Computed values

K₂PbSTe (P2₁/m), +1.2% shear, axes [100] and [010]
functional: r2SCAN meta-GGA
strain energy: 0.057 meV/atom
shear stress σ_s: 0.039 GPa

cubic KTO, +2.4% shear, axes [110] and [001]
functional: PET-OMAD-S (machine-learned potential)
strain energy: 2.110 meV/atom
shear stress σ_s: 2.235 GPa

shcherbinaite (vanadium(V) oxide), +3% (100) biaxial strain, out-of-plane dimension fixed
functional: r²SCAN+D3(BJ)
strain energy: 11.54 meV/atom
average of the two in-plane principal stresses (tension taken as positive): 4.548 GPa

Al3AsSb2 (I-4m2), +3% uniaxial strain along [001], other dimensions held
functional: r2SCAN meta-GGA
strain energy: 7.026 meV/atom
axial stress under uniaxial loading (tensile positive): 2.734 GPa

rhombohedral barium bismuthate, uniaxial strain ε = -0.8% along [0001]
functional: optB88-vdW
strain energy: 0.431 meV/atom
axial stress under uniaxial loading (tensile positive): -1.038 GPa

CdSb-type zinc monoarsenide, uniaxially strained by -2.4% along [010], zero transverse strain
functional: r2SCAN meta-GGA
strain energy: 5.253 meV/atom
axial stress under uniaxial loading (tensile positive): -3.690 GPa

CsKBe₂Br₆ (Cm), -0.75% (100) biaxial strain
functional: mBEEF
strain energy: 0.570 meV/atom
average of the two in-plane principal stresses (tension taken as positive): -0.284 GPa

SrAg₅ (P6/mmm), +3% (112̄0) biaxial strain
functional: SCAN+rVV10
remark: doubtful
strain energy: 12.24 meV/atom

Sn₂HfGeN₄ (Cm), uniaxial strain ε = +3% along [010]
functional: r²SCAN+D3(BJ)-ATM
strain energy: 7.555 meV/atom
axial stress under uniaxial loading (tensile positive): 5.237 GPa

Zn₃MoO₆ (R3), +2% (0001) biaxial strain, out-of-plane dimension fixed
functional: GGA-PBEsol
strain energy: 6.150 meV/atom
average of the two in-plane principal stresses (tension taken as positive): 3.528 GPa

Pb₄SnTe₅ (R3̄m), -3% (0001) biaxial strain
functional: GFN1-xTB (tight binding)
strain energy: 11.51 meV/atom
average of the two in-plane principal stresses (tension taken as positive): -2.033 GPa

HfZrV₁₀ (C2/m), +0.8% (001) biaxial strain
functional: MACE-MPA-0 (machine-learned potential)
strain energy: 0.876 meV/atom
average of the two in-plane principal stresses (tension taken as positive): 1.173 GPa

AgCu₂SbTe₄ (I4̄2m), +1.5% (110) biaxial strain, out-of-plane dimension fixed
functional: HSE06 hybrid DFT
strain energy: 4.330 meV/atom
average of the two in-plane principal stresses (tension taken as positive): 1.498 GPa

MgCd₂ZnSO₃ (Pm), uniaxially strained by +1.6% along [010], zero transverse strain
functional: GGA-PBEsol
strain energy: 1.665 meV/atom
axial stress under uniaxial loading (tensile positive): 2.124 GPa

SnBi₂Se₂Te₂ (R3m), -0.8% (0001) biaxial strain
functional: GFN1-xTB (tight binding)
strain energy: 0.683 meV/atom
average of the two in-plane principal stresses (tension taken as positive): -0.503 GPa

Ge₂SiC (Pmm2), +1.5% (001) biaxial strain
functional: r2SCAN meta-GGA
remark: doubtful: the k-mesh, or the interpolation on it, may be too coarse
strain energy: 4.639 meV/atom
average of the two in-plane principal stresses (tension taken as positive): 3.036 GPa